Nb1 Ru1 Si1 (space group #187) | DFT (r2SCAN) | unit-cell parameter a 4.192 Å | cell parameter along the c axis 2.912 Å | volumetric mass density 8.322 g/cc | average nearest-neighbour interatomic distance 2.555 Å | minimum first-shell distance around Ru 2.420 Å | longest Ru–X distance (X = first-shell neighbor) 2.420 Å
Ca1 F6 Ti1 (space group #225) | hybrid DFT (HSE06) | unit-cell parameter a 8.255 Å | volumetric mass density 2.384 g/cc | average nearest-neighbour interatomic distance 1.914 Å
S5 Se1 Zr3 (space group #146) | r²SCAN+D3(BJ) | unit-cell parameter a 6.390 Å | cell parameter along the c axis 17.76 Å | volumetric mass density 4.068 g/cc | average nearest-neighbour interatomic distance 2.575 Å
Bi1 Cl2 La1 O2 (space group #99) | DFT (r2SCAN) | unit-cell parameter a 4.017 Å | cell parameter along the c axis 7.139 Å | volumetric mass density 6.498 g/cc | average nearest-neighbour interatomic distance 2.592 Å